YCd<sub>2</sub>Al<sub>2</sub> [I4/mmm] was studied in PET-MAD-S 1.6 (machine-learned potential), where its energy of formation equals -0.21 eV per atom.
Within MACE-MPA-0 (machine-learned potential), MgZnPbSnTe<sub>4</sub> [P2/m] is found to have an energy of formation of -0.42 eV per atom.
Fr<sub>2</sub>HfF<sub>6</sub> [P-3m1] was studied in DFT (PBEsol), where its energy of formation equals -3.45 eV per atom.
WCoSi [F-43m] was studied in r2SCAN meta-GGA, where its energy of formation equals -0.02 eV per atom.